First-principles data

| compound | symmetry | case | method | theoretical maximum bandgap in the neighbourhood of the Fermi energy [eV] | theoretical gap between the highest occupied and lowest unoccupied levels [eV] |
|---|---|---|---|---|---|
| ZnCdMg₂S₄ | P3m1 | Ga_Cd (site 2 of 2), 1 in 6 | r2SCAN+SOC | 1.927 | 0.000 |